{"formula": "bare (111)-oriented aluminum surface", "case": "ordered monolayer of the amine C12H27N (R-NH2 → RNH2*, R = dodecyl)", "xc": "optB88-vdW on rev-vdW-DF2 geometries", "remark": "not checked against measurements; a thicker slab binds a little more weakly; a small difference, which magnifies errors", "ΔE per added molecule (3.63 → 4.15 molecules/nm², ΔE < 0 favorable) [eV]": -1.4, "ΔE per added molecule (4.15 → 4.84 molecules/nm², ΔE < 0 favorable) [eV]": -1.8}